gaseous TiCl4(AsH3)⁻, doublet, anion of: (arsine)tetrachlorotitanium by ωB97X-D3(BJ) -> largest Cl-Ti-Cl angle 121 degrees
gaseous Ti(tBu)Cl3⁺, doublet, cation of: (tert-butyl)trichlorotitanium by ωB97X-D3(BJ) (remark: the ion is at best metastable) -> largest Cl-Ti-Cl angle 111 degrees